DFT results

Crystal & Theory & d$_{min}$(Cu-C) to the leaving ligand in the reactant [Å] & Largest Cu-C separation between the centre and the leaving ligand in the reactant [Å] & Total Wiberg-Mayer bond index to the leaving ligand & sum of Bader atomic charges over the leaving ligand in the reactant [e] & D$_{e}$ to unrelaxed fragments [kJ/mol] \\
\hline
the gas-phase reaction CuCp2 → CuCp + Cp & PBE0-D3(BJ) & 2.054 & 2.528 & 0.68 & -0.37 & 245 \\